{"compound": "Au(111) (Fm-3m) grown on K2Te(111) (Fm-3m)", "method": "r²SCAN+rVV10", "shortest distance across [Å]": 2.94, "interface dipole [eV]": 3.02}